DFT results

Crystal  Symmetry  System  Functional  Remark  Result
CoTeS  P3m1  sheet, 1 layer  r2SCAN meta-GGA  -  DOS within ~0.2 eV of EF 0.389 states/eV per atom
InPdPtY(110)  No. 216  4.7 Å thin film  r2SCAN meta-GGA  -  DOS within ~0.2 eV of EF 0.494 states/eV per atom
VTiNb₂O₈(010)  No. 44  10.0 Å thin film  DFT (PBEsol)  doubtful: a label or description may not fit the structure that was computed  DOS within ~0.2 eV of EF 0.356 states/eV per atom; near-EF spin polarization 55.74 %; maximum site-projected spin moment 1.108 Bohr magnetons
Al₃Pd₂RhZr₃  No. 189  -  DFT (PBEsol)  -  DOS within ~0.2 eV of EF 0.654 states/eV per atom; G_VRH 34.22 GPa; Young's modulus (Voigt–Reuss–Hill average) 95.37 GPa; elastic constant C11 213.2 GPa; elastic constant C12 103.0 GPa; elastic constant C13 146.5 GPa